DFT results

dissociation of ClF5 into ClF4 and F in the gas phase
functional: PBE0-D3(BJ)//ωB97X-D3(BJ)
remark: not checked against measurements
bond dissociation energy at 0 K: 1.62 eV

the gas-phase dissociation SiH(NH2) → SiH + NH2
functional: CCSD(T)//ωB97X-D3(BJ)
remark: not checked against measurements
bond dissociation energy at 0 K: 4.50 eV

gas-phase dissociation GeH3(vinyl) → GeH3 + C2H3
functional: r²SCAN-D4//ωB97X-D3(BJ)
remark: not checked against measurements
bond dissociation energy at 0 K: 3.37 eV

dissociation of TaCl2Br into TaClBr and Cl in the gas phase
functional: B2GP-PLYP-D3(BJ)//ωB97X-D3(BJ)
remark: not checked against measurements; a ground state's spin is unsure
bond dissociation energy at 0 K: 4.76 eV

the gas-phase dissociation In(O2CH)2 → In(O2CH) + O2CH
functional: B2GP-PLYP-D3(BJ)//ωB97X-D3(BJ)
remark: not checked against measurements
bond dissociation energy at 0 K: 2.25 eV

cleavage of the IrI(CO)–CO bond in gas-phase IrI(CO)2
functional: CCSD(T)//ωB97X-D3(BJ)
remark: not checked against measurements; includes a large, rough spin-orbit shift; a ground state's spin is unsure
bond dissociation energy at 0 K: 2.56 eV

gas-phase dissociation TiF4(OMe2) → TiF4 + Me2O
functional: B2GP-PLYP-D3(BJ)//ωB97X-D3(BJ)
remark: not checked against measurements
bond dissociation energy at 0 K: 0.67 eV

gas-phase dissociation Ta(NtBu)(NEtMe)3 → Ta(NEtMe)3 + NtBu
functional: ωB97M-V//ωB97X-D3(BJ)
remark: not checked against measurements
bond dissociation energy at 0 K: 6.19 eV